Simulation summary

| crystal | space group | system | method | remark | result |
|---|---|---|---|---|---|
| ScMnNiPt intermetallic | F-43m | at the lattice parameters of ScMnRhPt | HISS | - | density of electronic states g(E) within roughly 0.2 eV on either side of the Fermi level 0.209 states/eV per atom; spin polarisation of the electronic states near the Fermi level 84.78 %; maximum spin magnetic moment on a single atom 4.513 Bohr magnetons |
| indium aluminum arsenide In5AlAs6 | P3m1 | - | DFT-r2SCAN | without LO-TO splitting | highest optical phonon frequency at Γ 355 cm⁻¹ |